Computed values

copper in Fm-3m, random distribution of interstitial oxygen, 12.0 per 100 lattice sites, atoms at rest, averaged over directions by LDA + Kubo-Greenwood on PBEsol geometries (remark: not checked against measurements) → residual resistivity ρ_0 94.0 μΩ·cm, residual electrical resistivity normalized by defect concentration 7.8 μΩ cm per % of sites